Computed values

AlBiGaP (Cc, No. 9) / PBEsol+D3(BJ) (remark: doubtful: it includes the strain energy of another functional's geometry) / formation energy per atom -0.10 eV/atom